DFT results

Compound  Symmetry  Case  Theory  Remark  Result
gaseous Pd(acac)2  -  name: bis(acetylacetonato)palladium  ωB97M-V//ωB97X-D3(BJ)  -  C 2p character of the orbital vacated on vertical ionization 41 %; O 2p character of the orbital vacated on vertical ionization 38 %; Pd 4d character of the orbital vacated on vertical ionization 17 %; rms radius of the hole orbital for vertical ionization 2.3 Å
amorphous InGaZnO_x (In/Ga/Zn molar ratio 3/1/2)  -  O atom (bonded to 1 Ga and 3 Zn; to 1 Ga and 2 Zn without the defect; 2.82 Å from the defect) at an O vacancy holding two H (charge 0; as two H on metals; the missing O was bonded to 2 In, 1 Ga and 1 Zn; nearest metals In at 2.1 Å, In at 2.1 Å, Ga at 2.3 Å, Zn at 2.8 Å and Ga at 3.3 Å)  r2SCAN  not checked against measurements; a learned potential made the glass; includes a lasting rearrangement of the glass; with the core hole its sign may differ  O 1s binding energy shift in the initial-state approximation, relative to the O mean in the pristine film 0.23 eV; initial-state contribution to the O 1s binding energy shift, referenced to the same atom with no defect present 0.51 eV
PtSi  Pnma, No. 62  vacancies created by randomly removing Pt atoms, Pt-site fraction 12%, overall site fraction 6.0/100  LDA on PBEsol geometries  the perfect host distorts too  N(EF) 0.24 states/(eV atom)
dissociation of adsorbed SiBr3 into adsorbed SiBr2 and Br on Mo(110)  -  -  r²SCAN+rVV10//rev-vdW-DF2  not checked against measurements  ΔEr (each adsorbed species calculated separately) -2.22 eV
a-HfO2 (6.7 OH/nm²) after dissociative adsorption of MoCl5 into MoCl4* and Cl*  -  reaction MoCl4* + H2 → MoHCl3* + HCl, in-plane cell area 1.19 nm², pressure of the gas 10 Pa  transition-state theory on ωB97M-V//r²SCAN+rVV10  not checked against measurements; one patch of a glass that a learned potential made  log₁₀ of the net reaction rate per surface site (s⁻¹) at 150 °C, side reactions ignored -12.8; log₁₀ of the net reaction rate per surface site (s⁻¹) at 250 °C, side reactions ignored -9.9; log₁₀ of the net reaction rate per surface site (s⁻¹) at 350 °C, side reactions ignored -7.9; log₁₀ of the net reaction rate per surface site (s⁻¹) at 450 °C, side reactions ignored -6.4
Si  Fd-3m  In on Si's site at the perfect 60° dislocation, Burgers vector 1/2⟨110⟩, line along ⟨110⟩, glide plane (111), core structure: glide set, with a 5/7 ring and its core atoms paired along the line, one defect per 15.4 Å of line  HSE06 on r²SCAN geometries  the same calculation in r2SCAN missed its lab check  defect–dislocation binding energy for q = -1, positive for attraction 1.24 eV
anatase TiO2  -  Mn incorporated on the Ti sublattice (Mn(Ti)), lowest-energy configuration for each charge state  DD-r²SCAN  not checked against measurements  (1-/2-) CTL above the VBM 3.35 eV; linear pressure coefficient of ε(-1/-2) − E_VBM 36 meV/GPa; pressure coefficient of the (-1/-2) transition level relative to the conduction band, as depth below the CBM -38 meV/GPa
Rh  Fm-3m, No. 225  exchange of a solute Zn atom with a neighboring Rh vacancy, hop length 2.69 Å, hop vector (0, 0.5, 0.5) in units of the lattice vectors a, b, c  LAK + a wind-force scattering model  the same calculation in r2SCAN missed its lab check; its sign is often wrong in transition metals  wind effective valence times resistivity, K, with the current parallel to the atomic jump (negative sign for a wind force along the electron flow) 29 uOhm cm
Pb at the fcc Al Σ7 (321)[-111] symmetric tilt GB  -  1 solute atom per 1.19 nm²  RPBE  only its sign in r2SCAN was checked against measurements  change in Griffith work of interfacial separation per solute atom (Rice-Wang, negative if embrittling), solute at the energetically preferred site on either fracture surface -1.11 eV
Cu3Al  Pmmn  interstitial Cu, Cu-Cu dumbbell on Cu's site, oriented about ⟨10-1⟩, with the a axis shorter than b  RPBE + dilute-defect thermodynamics  not checked against measurements  apparent activation energy of defect formation at 300 °C in the perfectly stoichiometric compound 2.90 eV; Arrhenius formation energy at 300 °C in Al-rich material (0.2 at.% excess Al) 2.96 eV; Arrhenius formation energy at 300 °C in Cu-rich material (0.2 at.% excess Cu) 2.84 eV
amorphous In-Zn oxide (In:Zn = 2:1)  -  Zn atom (bonded to 4 O; 3.74 Å from the defect) at an O vacancy (charge 0; the missing O was bonded to 3 In; nearest metals In at 1.6 Å, In at 2.0 Å, In at 2.3 Å, In at 3.6 Å and In at 3.6 Å)  HSE06 on r²SCAN geometries  such values missed their lab check; a learned potential made the glass; it may ionize in a larger cell  ⁶⁷Zn quadrupolar coupling constant C_Q -18.6 MHz
ZnGaInO4  P2/m, No. 10  complex of an In-site vacancy and Li incorporated on the Zn sublattice (V(In)–Li(Zn)), cation-ordered structure, In site coordinated by 6 O, average distance 2.19 Å, total magnetic moment 2 μB for q = 0 and 1 μB for q = -1  HISS  the same atoms are lower as another defect; such values missed their lab check  vertical emission energy for recombination of a conduction band electron with the defect in charge state 0 1.05 eV; vertical photoionisation energy for electron release from charge state -1 3.69 eV; vertical optical emission energy, defect to valence band, charge -1 before capture 0.35 eV; vertical hole photoionization energy of the defect in charge state 0 2.99 eV
the gas-phase dissociative ionization e⁻ + TeI4 → TeI3⁺ + I + 2 e⁻  -  -  B2GP-PLYP-D3(BJ)//ωB97X-D3(BJ)  not checked against measurements  thermochemical onset at 0 K 8.39 eV
W  Im-3m, No. 229  I–vacancy complex, I at a site neighboring 14 W  r2SCAN  -  I vibrational energy ħω (lowest of three modes, frozen host lattice) 18 meV; ħω_2 of I in the frozen host (ω1 ≤ ω2 ≤ ω3) 18 meV; highest vibrational mode energy ħω of I (host atoms fixed) 18 meV
H2O(ad) → OH(ad) + H(ad) on EtCp/Ru(0001) (EtCp precoverage 1.9 × 10¹⁴ cm⁻²)  -  supercell area of 1.59 nm²  RPBE//rev-vdW-DF2  -  reverse Ea relative to isolated adsorbed products 1.18 eV
amorphous Si3N4 with 4.3 NH2 and 4.3 NH per 100 Å² of surface  -  reaction [C2H3O2]* + Mo(cht)(CO)3 → [C2H3O2]Mo(cht)(CO)2* + CO (Mo(cht)(CO)3 = tricarbonyl(cycloheptatriene)molybdenum) at a full inhibitor layer of acetic acid (bound by AcOH + NH2* → C2H3O2* + NH3; 4.3 per nm²), less one molecule per cell,, in-plane cell area 1.16 nm², pressure of the gas 10 Pa  transition-state theory on r²SCAN+rVV10  not checked against measurements; an unconfirmed saddle; its edge-sharing tetrahedra may be unusually reactive; one patch of a glass that a learned potential made; the separated products may be too high; the slab has a lower form; with estimated vibrations  log₁₀ of the net reaction rate per surface site (s⁻¹) at 150 °C, side reactions ignored -10.9; log₁₀ of the net reaction rate per surface site (s⁻¹) at 250 °C, side reactions ignored -9.0; log₁₀ of the net reaction rate per surface site (s⁻¹) at 350 °C, side reactions ignored -7.8
aqueous cleavage of the Hf-O bond of Hf(OH)3-OY(OH)2(H2O) (a cluster model of doped or mixed HfO2) by acid hydrolysis with H3O⁺  -  reactants plus 3 explicit H2O, etchant conc. 1 M, hydrolysis route  ωB97M-V/C-PCM//B3LYP-D4  this method missed its lab check; the metal has fewer neighbors than in many solids, so may react far more easily than its film; the metal may hold too few waters; ωB97M-V's barriers on metals are below measured ones; forms with a further bridge, which can be much lower, were left out  activation free energy at 25 °C (largest rise from the reactants or any earlier minimum) 34.7 kJ/mol; log10(k_Eyring/s⁻¹) per bond at 25 °C with 1 mol/L etchant 6.7
oxygen interstitial (O_i) in a-In-Ga-Zn-O with In:Ga:Zn = 1:1:2  -  at a site where it rests at charge 0 as a peroxide ion, with O bonded to Ga at 2.13 Å, Zn at 2.16 Å, In at 2.22 Å, and O bonded to Ga at 1.91 Å, Zn at 2.10 Å, Zn at 2.11 Å  DD-PBE0  a learned potential made the glass; not checked against measurements, and a related check on crystals missed; one site in one model; includes a lasting rearrangement of the glass  (0/2-) CTL below the CBM 1.33 eV; (0/2-) CTL above the VBM 2.06 eV
α-quartz SiO2  P3221, No. 154  Br incorporated on the O sublattice (Br(O)), charge +1, atom: O with 2 Si at 1.58 to 1.65 Å, 3.2 Å from the defect  HSE06 ΔSCF on r²SCAN geometries  such values missed their lab check  O 1s XPS chemical shift relative to the defect-free host 1.36 eV
free pair of neutral selenium and tin atoms  -  lowest electronic state found, relative to the separated-atom limit  scalar-relativistic ωB97M-V  not checked against measurements  pair interaction energy at an interatomic distance of 0.3 Å 10175.1 eV; pair interaction energy at an interatomic distance of 0.35 Å 6888.3 eV; pair interaction energy at an interatomic distance of 0.4 Å 4876.0 eV; pair interaction energy at an interatomic distance of 0.45 Å 3433.6 eV; pair interaction energy at an interatomic distance of 0.5 Å 2470.3 eV; pair interaction energy at an interatomic distance of 0.6 Å 1389.5 eV
OH⁺ + InCl + 2e⁻ fragmentation channel of gas-phase InCl(OH) under electron impact  -  -  r²SCAN-D4//ωB97X-D3(BJ)  not checked against measurements  thermochemical onset at 0 K 14.74 eV
free pair of neutral beryllium and silver atoms  -  lowest electronic state found, relative to the separated-atom limit  scalar-relativistic MP2  not checked against measurements  pair interaction energy at an interatomic distance of 0.9 Å 53.71 eV; pair interaction energy at an interatomic distance of 1 Å 32.82 eV; pair interaction energy at an interatomic distance of 1.1 Å 20.33 eV; pair interaction energy at an interatomic distance of 1.2 Å 12.64 eV; pair interaction energy at an interatomic distance of 1.3 Å 7.728 eV; pair interaction energy at an interatomic distance of 1.4 Å 4.509 eV
CoSb2  Pnnm  r2SCAN structure, axes c < a < b  LAK + Boltzmann transport with a constant mean free path  the same calculation in r2SCAN missed its lab check; so anisotropic that a polycrystal's value can lie far from the mean  295 K Hall concentration (unsigned, from the mean Hall coefficient) 0.752 ×10²² cm⁻³; Hall mobility per nm of mean free path at 295 K 3.10 cm²/(V s)
amorphous InGaZnO_x (In/Ga/Zn molar ratio 4/1/1)  -  In atom (neighbours O at 2.05, 2.15, 2.17 and 2.30 Å; H at 1.86 Å; nearest metal Zn at 3.42 Å; 1.86 Å from the defect) at an O vacancy holding one H (charge +1; as H on metal; the missing O was bonded to 2 In and 1 Ga; nearest metals In at 2.0 Å, In at 2.2 Å, Ga at 2.9 Å, In at 3.3 Å and In at 3.9 Å)  r2SCAN  such values missed their lab check, which had only other elements; a learned potential made the glass; includes a lasting rearrangement of the glass  ¹¹⁵In C_Q -253 MHz; asymmetry ηQ of the quadrupole coupling tensor 0.64
dissociative electron ionisation of an isolated GaCl2(OH2) molecule giving neutral GaCl(OH2), Cl⁺ and 2 outgoing electrons  -  -  ωB97M-V//ωB97X-D3(BJ)  not checked against measurements  thermochemical onset at 0 K 15.25 eV
tetragonal P4mm BaTiO3(001) ferroelectric capacitor with Cr(001) electrodes under short-circuit boundary conditions  -  16 cation planes thick, ending in TiO2 below and BaO above, bcc Cr strained to fit the film, single domain, polarized away from the top interface, planes counted from the interface that the polarization points away from  r²SCAN+rVV10  not checked against measurements; an interface reacted  Bader charge averaged over the cations in cation plane 1 1.45 e; Bader charge averaged over the cations in cation plane 2 2.19 e; Bader charge averaged over the cations in cation plane 3 1.56 e; Bader charge averaged over the cations in cation plane 4 2.24 e; Bader charge averaged over the cations in cation plane 5 1.56 e; Bader charge averaged over the cations in cation plane 6 2.27 e
a-Ga-Zn-O (cation ratio Ga:Zn = 5:1)  -  Ga atom (neighbours O at 1.88, 1.89, 1.89 and 1.90 Å; nearest metal Ga at 2.96 Å; 2.02 Å from the defect) at an O vacancy holding one H (charge 0; as H on metal; the missing O was bonded to 3 Ga; nearest metals Ga at 1.7 Å, Ga at 1.8 Å, Ga at 2.0 Å, Ga at 3.2 Å and Ga at 3.5 Å)  r2SCAN  not checked against measurements; a learned potential made the glass; this method's Ga and In couplings were 30 to 70% too small in two measured radicals; the isotropic part lacks core polarization; this form is never the stable one in HSE06  ⁶⁹Ga Fermi-contact hyperfine constant 559 MHz; principal hyperfine parameter Aii(⁶⁹Ga), smallest by absolute value 540 MHz; gallium-69 principal hyperfine parameter A of intermediate magnitude 542 MHz; largest-magnitude principal component of the gallium-69 hyperfine interaction 597 MHz
diamond-cubic Ge  Fd-3m  Ag on Ge's site  r2SCAN  -  shortest Ag–Ge separation, defect charge -2 2.41 Å; Δr(Ag) from the lattice site, q = -2 0.04 Å
RuAl  Pm-3m  Ni migration by the vacancy mechanism, on Al's site, paired with a vacancy of Al  r2SCAN  -  Q_Bader(Ni), lowest-energy state 0.05 e; magnetic moment of Ni in the lowest-energy state 0.02 μ_B; relaxation volume Ω_rel of the lowest-energy state -3.1 Å^3; shortest Ni-Ru distance in the lowest-energy state 2.53 Å; shortest Ni-Al distance in the lowest-energy state 2.98 Å
gaseous Hf(OEt)3  -  name: triethoxohafnium  binary-encounter-Bethe (BEB) theory on Hartree-Fock orbitals with an ωB97M-V threshold  not checked against measurements; Hartree-Fock's electronic state may differ from DFT's  rate coefficient for ionization by electron impact (Maxwell–Boltzmann distribution, k_BT_e = 2 eV) 1.3e-15 m³/s; rate coefficient for ionization by electron impact (Maxwell–Boltzmann distribution, k_BT_e = 3 eV) 6.6e-15 m³/s; rate coefficient for ionization by electron impact (Maxwell–Boltzmann distribution, k_BT_e = 5 eV) 3.4e-14 m³/s; rate coefficient for ionization by electron impact (Maxwell–Boltzmann distribution, k_BT_e = 10 eV) 1.7e-13 m³/s
amorphous In-Ga-Zn oxide (In:Ga:Zn = 1:3:2)  -  Ga atom (bonded to 4 O; 3.32 Å from the defect) at an O vacancy holding two H (charge +2; as one H on metal and a hydroxyl; the missing O was bonded to 2 Ga and 1 Zn; nearest metals Ga at 1.9 Å, Ga at 2.0 Å, Zn at 2.9 Å, Ga at 3.3 Å and Ga at 3.3 Å)  r2SCAN  not checked against measurements; a learned potential made the glass; without the cell's charged background, about 0.2 eV higher per unit of positive charge; with the core hole its sign may differ  Ga 1s binding energy shift in the initial-state approximation, relative to the Ga mean in the pristine film -0.01 eV; initial-state contribution to the Ga 1s binding energy shift, referenced to the same atom with no defect present 0.05 eV
amorphous InGaZnO_x (In/Ga/Zn molar ratio 2/3/1)  -  In atom (neighbours O at 2.02, 2.06, 2.07 and 2.09 Å; nearest metal In at 3.19 Å; 2.45 Å from the defect) at an O vacancy (charge +1; the missing O was bonded to 2 In and 2 Ga; nearest metals Ga at 1.8 Å, Ga at 2.1 Å, In at 2.2 Å, In at 2.5 Å and Zn at 3.3 Å)  LAK on r²SCAN geometries  a learned potential made the glass; this form is never the stable one in HSE06  site-projected s spin magnetisation (PAW sphere) 0.004 electrons; spin-up minus spin-down p occupancy of the atom's PAW sphere 0.007 electrons; spin-up minus spin-down d occupation in the atom's PAW sphere 0.004 electrons